Simulation summary

r²SCAN+rVV10 run on Tl2CuAu3Se3 (P2/c) finished: volume = 24.0 Å³/atom